We ran r²SCAN on HSE06 geometries on the F_{O}-Mg_{Si} associate in α-quartz O2Si (charge 0, spin 1/2, about C1 symmetry, nucleus: O with 1 Si at 1.67 Å and 1 Mg at 1.99 Å, with the most spin) (remark: HSE06, which gave the structure, may spread the hole too far; in a test radical the isotropic part was over 25% off the all-electron value) and found that its Fermi contact hyperfine coupling a_iso of ¹⁷O is -76.4 MHz and its ¹⁷O axial hyperfine parameter b with A∥ = a + 2b is -105 MHz.

When the Mg_{Al}-H_{i} associate in corundum (Al2O3) (charge +2, spin 1, about C1 symmetry, nucleus: O with 3 Al at 1.88 to 2.00 Å, 2.72 Å from the atom with the most spin) is calculated with r²SCAN on HSE06 geometries (remark: in a test radical the isotropic part was over 25% off the all-electron value), the Fermi contact hyperfine coupling a_iso of ¹⁷O is -45.3 MHz and the ¹⁷O axial hyperfine parameter b with A∥ = a + 2b is -54.2 MHz.

We ran r²SCAN on HSE06 geometries on Cu_{Hf} in m-HfO2 (charge -2, spin 1/2, about C1 symmetry, nucleus: O with 1 Cu at 1.91 Å and 2 Hf at 1.99 to 2.09 Å, 1.91 Å from the atom with the most spin) (remark: in a test radical the isotropic part was over 25% off the all-electron value) and found that its Fermi contact hyperfine coupling a_iso of ¹⁷O is -46.4 MHz and its ¹⁷O axial hyperfine parameter b with A∥ = a + 2b is -12.6 MHz.

We ran HSE06 on Si_{Hf} in monoclinic HfO4Zr (Pc) (polar orthorhombic phase, Hf and Zr in alternate (001) planes, charge -1, spin 1/2, about C1 symmetry, nucleus: O with 2 Zr at 2.08 to 2.13 Å and 1 Hf at 2.15 Å, 2.64 Å from the atom with the most spin) and found that its Fermi contact hyperfine coupling a_iso of ¹⁷O is -44.6 MHz, its ¹⁷O axial hyperfine parameter b with A∥ = a + 2b is -4.24 MHz, its ¹⁷O nuclear quadrupole coupling e²Qq/h is -1.10 MHz, its EFG asymmetry parameter η is 0.66, its atomic spin population (Voronoi partitioning) is 0.047 electrons and its l = 0 projected spin population in the atom's PAW sphere is 0.005 electrons.

We ran DD-PBE0 on HSE06 geometries on Cu_{Ti} in rutile O2Ti (charge +2, spin 5/2, about C1 symmetry, nucleus: O with 3 Ti at 1.92 to 2.09 Å, 3.49 Å from the atom with the most spin, mean of 2 alike) (remark: a lower, rearranged state exists) and found that its Fermi contact hyperfine coupling a_iso of ¹⁷O is -2.47 MHz, its ¹⁷O axial hyperfine parameter b with A∥ = a + 2b is 1.40 MHz, its ¹⁷O nuclear quadrupole coupling e²Qq/h is -1.70 MHz and its atomic spin population (Voronoi partitioning) is 0.078 electrons.

We ran r²SCAN on HSE06 geometries on N_{O} in monoclinic Ga2O3 (charge +2, spin 1/2, on the O site with 3 Ga at a mean 1.91 Å, about C1 symmetry, nucleus: O with 1 N at 1.35 Å and 1 Ga at 1.96 Å, 1.35 Å from the atom with the most spin) (remark: in a test radical the isotropic part was over 25% off the all-electron value) and found that its Fermi contact hyperfine coupling a_iso of ¹⁷O is -41.8 MHz and its ¹⁷O axial hyperfine parameter b with A∥ = a + 2b is -42.5 MHz.

When the V_{O}-H_{i} associate in hexagonal La2O3 (P-3m1) (charge -2, spin 3/2, on the O site with 4 La at a mean 2.39 Å, about C3v symmetry, nucleus: O with 6 La at 2.68 to 2.83 Å, 6.52 Å from the atom with the most spin, mean of 3 alike) is calculated with r²SCAN on HSE06 geometries (remark: the ground state is unsure; in a test radical the isotropic part was over 25% off the all-electron value), the Fermi contact hyperfine coupling a_iso of ¹⁷O is -2.20 MHz and the ¹⁷O axial hyperfine parameter b with A∥ = a + 2b is -0.36 MHz.

When the V_{O}-V_{O} associate in zircon-type HfO4Si (charge +1, spin 1/2, about C2v symmetry, nucleus: O with 1 Si at 1.63 Å and 2 Hf at 2.14 to 2.22 Å, 3.51 Å from the atom with the most spin, mean of 4 alike) is calculated with r²SCAN on HSE06 geometries (remark: in a test radical the isotropic part was over 25% off the all-electron value), the Fermi contact hyperfine coupling a_iso of ¹⁷O is -5.18 MHz and the ¹⁷O axial hyperfine parameter b with A∥ = a + 2b is -1.88 MHz.

When As on O's site in monoclinic ZrO2 (P21/c) (charge +2, spin 1/2, on the O site with 3 Zr at a mean 2.09 Å, about C1 symmetry, nucleus: O with 4 Zr at 2.14 to 2.31 Å, 2.81 Å from the atom with the most spin) is calculated with r²SCAN on HSE06 geometries (remark: this charge is never the stable one; in a test radical the isotropic part was over 25% off the all-electron value), the Fermi contact hyperfine coupling a_iso of ¹⁷O is -20.4 MHz and the ¹⁷O axial hyperfine parameter b with A∥ = a + 2b is -6.33 MHz.

When As_{O} in wurtzite OZn (charge 0, spin 1/2, about Cs symmetry, nucleus: O with 4 Zn at 1.96 to 1.98 Å, 3.32 Å from the atom with the most spin, mean of 2 alike) is calculated with DD-PBE0 on HSE06 geometries, the Fermi contact hyperfine coupling a_iso of ¹⁷O is -12.8 MHz, the ¹⁷O axial hyperfine parameter b with A∥ = a + 2b is -4.77 MHz, the ¹⁷O nuclear quadrupole coupling e²Qq/h is -0.96 MHz and the atomic spin population (Voronoi partitioning) is 0.029 electrons.

We ran PBEsol on HSE06 geometries on the Ga_{Zn}-N_{O} associate in monoclinic GaInO4Zn (P2/m) (Ga and Zn ordered in rows, charge +1, spin 1/2, on the O site with 2 Ga and 2 Zn at a mean 2.03 Å, about Cs symmetry, nucleus: O with 1 Ga at 1.91 Å and 3 In at 2.20 to 2.21 Å, 2.8 Å from the atom with the most spin) and found that its Fermi contact hyperfine coupling a_iso of ¹⁷O is -3.86 MHz, its ¹⁷O axial hyperfine parameter b with A∥ = a + 2b is -6.29 MHz, its ¹⁷O nuclear quadrupole coupling e²Qq/h is -1.36 MHz and its atomic spin population (Voronoi partitioning) is 0.036 electrons.

When the N_{O}-Si_{In} associate in bixbyite In2O3 (charge +3, spin 1/2, on the In site with 6 O at a mean 2.19 Å, about C1 symmetry, nucleus: O with 1 N at 1.36 Å and 2 In at 2.31 to 2.35 Å, 1.36 Å from the atom with the most spin) is calculated with r²SCAN on HSE06 geometries (remark: in a test radical the isotropic part was over 25% off the all-electron value), the Fermi contact hyperfine coupling a_iso of ¹⁷O is -35.8 MHz and the ¹⁷O axial hyperfine parameter b with A∥ = a + 2b is -34.7 MHz.

When the V_{O}-V_{O} associate in cubic MgO (Fm-3m) (charge +1, spin 1/2, about D2h symmetry, nucleus: O with 6 Mg at 2.09 to 2.12 Å, 3.7 Å from the atom with the most spin, mean of 4 alike) is calculated with HSE06, the Fermi contact hyperfine coupling a_iso of ¹⁷O is 8.49 MHz, the ¹⁷O axial hyperfine parameter b with A∥ = a + 2b is -1.86 MHz, the ¹⁷O nuclear quadrupole coupling e²Qq/h is 0.15 MHz, the EFG asymmetry parameter η is 0.10, the atomic spin population (Voronoi partitioning) is 0.003 electrons and the l = 0 projected spin population in the atom's PAW sphere is -0.001 electrons.

We ran HSE06 on Fe_{Sn} in rutile O2Sn (charge 0, spin 2, about D2h symmetry, nucleus: O with 1 Fe at 1.91 Å and 2 Sn at 2.11 to 2.12 Å, 1.91 Å from the atom with the most spin, mean of 4 alike) and found that its Fermi contact hyperfine coupling a_iso of ¹⁷O is -6.14 MHz, its ¹⁷O axial hyperfine parameter b with A∥ = a + 2b is 3.09 MHz, its ¹⁷O nuclear quadrupole coupling e²Qq/h is 7.26 MHz, its EFG asymmetry parameter η is 0.59, its atomic spin population (Voronoi partitioning) is -0.005 electrons and its l = 0 projected spin population in the atom's PAW sphere is 0.003 electrons.

When Ge on Si's site in Si2N2O (Cmc21) (charge -1, spin 1/2, about C1 symmetry, nucleus: O with 1 Si at 1.61 Å and 1 Ge at 1.89 Å, 1.89 Å from the atom with the most spin) is calculated with DD-PBE0 on HSE06 geometries (remark: this charge is never the stable one), the Fermi contact hyperfine coupling a_iso of ¹⁷O is -159 MHz, the ¹⁷O axial hyperfine parameter b with A∥ = a + 2b is -29.6 MHz, the ¹⁷O nuclear quadrupole coupling e²Qq/h is 3.87 MHz and the atomic spin population (Voronoi partitioning) is 0.190 electrons.